Calculated properties

According to DFT (r2SCAN), a Zn₂Cu₇(10-10) slab (P-62m) (6.0 Å thick layer) has a surface energy γ of 1.41 J m⁻².